First-principles data

Task: estimate the DFT (LDA) result for orthorhombic LaLuNi$_{2}$O$_{6}$ [Imm2] (FM).
Answer: magnetic moment per atom 0.00 μ_B/atom